Computed values

Si, substitutional Ag, spin-polarized, total moment 2 μB at charge state +1 and 1 μB at charge state 0 | HSE06 (remark: the spin is unsure; the carrier changes its orbital on the way; such barriers missed their lab check, and real ones can be far lower) | electron capture barrier from Marcus theory (initial charge state +1) 1.70 eV | E_b (Marcus), hole capture, q = 0 0.11 eV
amorphous In-Ga-Zn-O (In:Ga:Zn = 5:1:3), H atom (neighbours Zn at 1.60 Å (which has 3 O), In at 2.05 Å (5 O); nearest O at 2.66 and 2.81 Å) at an O vacancy holding one H (charge +1; as H on metal; the missing O was bonded to 3 In and 1 Zn; nearest metals Zn at 1.8 Å, In at 2.2 Å, In at 2.3 Å, In at 2.5 Å and In at 3.6 Å) | r2SCAN (remark: such values missed their lab check, which had only other elements; a learned potential made the glass) | C_Q(²H) 0.059 MHz | EFG asymmetry parameter η 0.35